Simulation summary

* ZnGa3 (#8): r²SCAN bulk modulus 64 GPa
* Mn3Al18C11 (#13): r²SCAN bulk modulus 142 GPa